DFT results

DD-PBE0 on HSE06 geometries gives the Ca$_{Al}$ defect in 2H-aluminium nitride (charge +1, spin 1, about Cs symmetry, nucleus: Al with 4 N at 1.85 to 1.91 Å, 1.91 Å from the atom with the most spin, mean of 2 alike) (remark: the isotropic part lacks core polarization) an isotropic hyperfine parameter a for ²⁷Al of -13.9 MHz and a b(²⁷Al) = (A$_∥$ − A$_{iso}$)/2 of 0.41 MHz.

HSE gives interstitial Ru in alpha-Al2O3 in R-3c (charge +1, spin 1/2, about Ci symmetry, nucleus: Al with 6 O at 1.81 to 2.13 Å and 1 Ru at 2.24 Å, 2.24 Å from the atom with the most spin, mean of 2 alike) (remark: the isotropic part lacks core polarization) an isotropic hyperfine parameter a for ²⁷Al of -14.2 MHz and a b(²⁷Al) = (A$_∥$ − A$_{iso}$)/2 of 0.99 MHz.

HSE gives the (Al$_{Si}$ + C$_{Si}$) complex in 3C-carborundum (3C polytype, charge 0, spin 1/2, about Cs symmetry, nucleus: Al with 4 C at 1.95 to 2.19 Å, part of the defect, 2.19 Å from the atom with the most spin) (remark: the isotropic part lacks core polarization) an isotropic hyperfine parameter a for ²⁷Al of -44.4 MHz and a b(²⁷Al) = (A$_∥$ − A$_{iso}$)/2 of 13.0 MHz.

r2SCAN on HSE06 geometries gives the (Al$_{Y}$ + V$_{O}$) complex in bixbyite yttrium sesquioxide (charge -1, spin 1/2, on the Y site with 6 O at a mean 2.28 Å, about C1 symmetry, nucleus: Al with 2 O at 1.80 to 1.81 Å, part of the defect, 3.31 Å from the atom with the most spin) (remark: the isotropic part lacks core polarization) an isotropic hyperfine parameter a for ²⁷Al of -129 MHz and a b(²⁷Al) = (A$_∥$ − A$_{iso}$)/2 of 17.6 MHz.

DD-PBE0 on HSE06 geometries gives the (Al$_{Si}$ + H$_{i}$) complex in zircon-type ZrSiO$_4$ (charge -1, spin 1/2, about C1 symmetry, nucleus: Al with 4 O at 1.71 to 1.78 Å, part of the defect, 3.86 Å from the atom with the most spin) (remark: this charge is never the stable one; the isotropic part lacks core polarization) an isotropic hyperfine parameter a for ²⁷Al of 3.36 MHz and a b(²⁷Al) = (A$_∥$ − A$_{iso}$)/2 of 0.49 MHz.

DD-PBE0 on HSE06 geometries predicts that the (Al$_{Ga}$ + Mn$_{Ga}$) complex in wurtzite gallium mononitride (charge -1, spin 5/2, about C1 symmetry, nucleus: Al with 4 N at 1.85 to 1.91 Å, part of the defect, 3.18 Å from the atom with the most spin) (remark: the isotropic part lacks core polarization) has an isotropic hyperfine parameter a for ²⁷Al of 2.61 MHz and a b(²⁷Al) = (A$_∥$ − A$_{iso}$)/2 of 0.56 MHz.

r2SCAN on HSE06 geometries predicts that the (Al$_{Sn}$ + N$_{O}$) complex in rutile tin(IV) oxide in P4$_2$/mnm, No. 136 (charge -1, spin 1/2, about C2v symmetry, nucleus: Al with 5 O at 1.92 to 1.97 Å and 1 N at 2.03 Å, part of the defect, 2.03 Å from the atom with the most spin) (remark: the isotropic part lacks core polarization) has an isotropic hyperfine parameter a for ²⁷Al of -25.3 MHz and a b(²⁷Al) = (A$_∥$ − A$_{iso}$)/2 of 0.42 MHz.

r2SCAN on HSE06 geometries predicts that the (Al$_{C}$ + Be$_{C}$) complex in C (carbon) in Fd$\bar{3}$m, No. 227 (charge +1, spin 1, about C3v symmetry, nucleus: Al with 1 Be at 1.94 Å and 6 C at 1.96 to 2.14 Å, part of the defect, 1.96 Å from the atom with the most spin) (remark: the isotropic part lacks core polarization) has an isotropic hyperfine parameter a for ²⁷Al of -46.8 MHz and a b(²⁷Al) = (A$_∥$ − A$_{iso}$)/2 of -4.06 MHz.

PBEsol on HSE06 geometries gives the (Al$_{Ti}$ + Mg$_{Ti}$) complex in rutile titanium(IV) oxide (charge 0, spin 1/2, about C1 symmetry, nucleus: Al with 6 O at 1.77 to 2.04 Å, part of the defect, 2.04 Å from the atom with the most spin) (remark: a lower, rearranged state exists; the isotropic part lacks core polarization) an isotropic hyperfine parameter a for ²⁷Al of -8.55 MHz and a b(²⁷Al) = (A$_∥$ − A$_{iso}$)/2 of 0.97 MHz.